First-principles data

DFT-HSE06 gives interstitial O near the interface of SiO2 on the polar faces of GaN (0.2 Å into the GaN from interface 1, the Ga face, (0001), of GaN against SiO2, bonded to 4 Ga at charge +2, bonded to 3 Ga at charge -2) (remark: one site in one model; the defect moves or rebonds away from this site; its depth differs with its charge; this method missed its lab check) an a_iso (14N, atom with the most spin, q = +1) of 36.5 MHz.
DFT-HSE06 predicts that a near-interface O_i at the Al₀.₂₅Ga₀.₇₅N(0001)/Al₂O₃ interface (0.9 Å into the amorphous Al2O3 from interface 1, the Ga face, (0001), of Al0.25Ga0.75N against Al2O3, bonded to 3 Al at charge +1, bonded to 3 Al at charge -2) (remark: one site in one model; the defect moves or rebonds away from this site; its depth differs with its charge; this method missed its lab check) has an a_iso (14N, atom with the most spin, q = +1) of 15.9 MHz.
DFT-HSE06 gives an O vacancy with 2 N in place of 2 O beside it near the interface of amorphous SiO₂ on amorphous InGaZnO₄ (2.2 Å into the amorphous InGaZnO4 from interface 1) (remark: one site in one model; this method missed its lab check) an a_iso (14N, atom with the most spin, q = +1) of 33.0 MHz.